First-principles data

HfZr (P-6m2, no. 187), (0001) plane strained biaxially by +1.5% / DFT-r2SCAN / calculated band-gap energy: 0.00 eV
AlInSe3 (R3c, no. 161) / MACE-MPA-0 (machine-learned potential) / V/N: 23.4 Å³/atom